DFT results

rev-vdW-DF2 run on (CH3)2NNH2 adsorbed on the Ir(111) surface with 1.9 preadsorbed EtCp ligands per nm², slab cell with a surface area of 1.61 nm² finished: shortest N-Ir distance (adsorbate N, surface Ir) = 2.19 Å, carbon–nitrogen bond length in the adsorbate = 1.45 Å, d(N–N) in the adsorbate = 1.45 Å